First-principles data

r²SCAN+rVV10 run on monoclinic Ag2CdSiTe3Se (Cm) finished: elastic constant (C46) = -0.1 GPa
r²SCAN run on monoclinic CaNiGe (C2/m) finished: plasma frequency = 3.41 eV, rms Fermi velocity = 4.21 ×10⁵ m/s, resistivity times mean free path = 19.8 ×10⁻¹⁶ Ω m², lowest plasma frequency = 2.70 eV, highest plasma frequency = 4.08 eV, resistivity times mean free path along best axis = 14.3 ×10⁻¹⁶ Ω m²
r²SCAN run on orthorhombic BiCu3S4 (Pmn21) finished: shear modulus = 16.3 GPa, Young's modulus = 45.7 GPa, Poisson ratio = 0.40, density = 5.44 g/cm³, hydrostatic bulk modulus = 74.2 GPa, universal anisotropy index = 0.36
r²SCAN+U run on tetragonal CaScCr2O8 (I-4m2) finished: field gradient Vzz (Ca) = 1.60 ×10²¹ V/m², field gradient's asymmetry (Ca) = 0.00, quadrupole coupling size (Ca) = 1.58 MHz, highest NQR line (Ca) = 0.338 MHz, field gradient Vzz (Sc) = 3.64 ×10²¹ V/m², field gradient's asymmetry (Sc) = 0.00
r²SCAN+rVV10 run on LiTl2YbCl6 (P21/c) finished: site moments (Yb) = 0.87 μB
r²SCAN shifted to the HSE06 gap + spin-orbit coupling run on monoclinic CsPb3Br7 (C2/m) finished: refractive index at long wavelengths = 2.27, electronic permittivity = 5.16, refractive index at 589 nm = 2.46, birefringence at long wavelengths = 0.144, birefringence at 589 nm = 0.234, Abbe number = 7.2
r²SCAN run on Mg6PtZn (I4/mmm) finished: states at the Fermi level = 0.28 per eV per atom
r²SCAN run on rhombohedral BaTcF6 (R-3) finished: quadrupole coupling size (Tc) = 8.39 MHz, highest NQR line (Tc) = 1.40 MHz, field gradient Vzz (F) = 10.5 ×10²¹ V/m², field gradient's asymmetry (F) = 0.30
r²SCAN run on monoclinic FeNiPt (Cm) finished: magnetisation = 1.30 T, spin polarisation at Fermi level = -59 %
r²SCAN run on InCrO4Cl (C2/m) finished: calculated band gap = 2.61 eV
r²SCAN run on trigonal NiRhSn2 (P-3m1) (remark: metallic, and in good metals electrons carry most of the heat) finished: bulk over shear modulus = 2.68, longitudinal sound speed = 4.68 km/s, transverse sound speed = 2.33 km/s, mean sound speed = 2.62 km/s, Debye temperature = 297 K, minimum lattice thermal conductivity = 0.75 W/(m K)
r²SCAN run on cubic In3Sb5O12 (I-43m) finished: shear modulus = 36.0 GPa, Young's modulus = 94.0 GPa, Poisson ratio = 0.30, density = 6.42 g/cm³, hydrostatic bulk modulus = 80.2 GPa, universal anisotropy index = 0.33